DFT results

With a dielectric-dependent hybrid with spin–orbit coupling, we obtain for the interface of β-Al0.5In0.25Ga1.25O3 with β-Al0.5In0.5GaO3, strained to β-Al0.5In0.5GaO3 (−201) an electron barrier from β-Al0.5In0.25Ga1.25O3 into β-Al0.5In0.5GaO3 of -0.0462 eV, a calculated energy gap of β-Al0.5In0.25Ga1.25O3 of 4.93 eV and a calculated energy gap of β-Al0.5In0.5GaO3 of 4.69 eV. With HSE06 with spin–orbit coupling, we obtain for ZnO/Cd0.25Zn0.75O on Cd0.25Zn0.75O(10−10) an electron barrier from ZnO into Cd0.25Zn0.75O of -0.385 eV, a calculated energy gap of ZnO of 2.32 eV and a calculated energy gap of Cd0.25Zn0.75O of 1.90 eV.